Simulation summary

1. Si, Hf_{i}, charge +1, spin 3/2, about Td symmetry, nucleus: Si with 4 Si at 2.35 to 2.36 Å, 5.96 Å from the atom with the most spin, mean of 12 alike: DD-PBE0 on HSE06 geometries net spin on the atom (in its Voronoi cell) 0.008 electrons
2. 4H-SiC [P63mc], O on C's site next to interstitial H, 4H polytype, charge 0, spin 1/2, on the quasi-cubic site of C, about C1 symmetry, nucleus: Si with 4 C at 1.88 to 1.89 Å, 3.05 Å from the atom with the most spin: PBEsol on HSE06 geometries (remark: this charge is never the stable one) net spin on the atom (in its Voronoi cell) 0.013 electrons